First-principles data

At the HSE06 level, the N-C pair (N_O–C_O) in m-ZrO2 (charge +2, spin 1/2, on the O site with 3 Zr at a mean 2.09 Å and the O site with 3 Zr at a mean 2.09 Å, about C1 symmetry, nucleus: Zr with 5 O at 2.06 to 2.18 Å, 1 N at 2.28 Å and 1 C at 2.29 Å, 2.29 Å from the atom with the most spin) (remark: not checked against measurements) shows a quadrupole coupling eQVzz/h of ⁹¹Zr of 33.3 MHz and a field-gradient asymmetry η of 0.55.
At the r2SCAN on HSE06 geometries level, the Si-Sc pair (Si_Hf–Sc_Hf) in HfZrO4 (hafnium zirconium oxide) (Pc) (polar orthorhombic phase, Hf and Zr in alternate (001) planes, charge 0, spin 1/2, about C1 symmetry, nucleus: Zr with 7 O at 2.04 to 2.34 Å, 3.53 Å from the atom with the most spin) (remark: a lower, rearranged state exists) shows a quadrupole coupling eQVzz/h of ⁹¹Zr of -32.8 MHz and a net spin on the atom (in its Voronoi cell) of -0.002 electrons.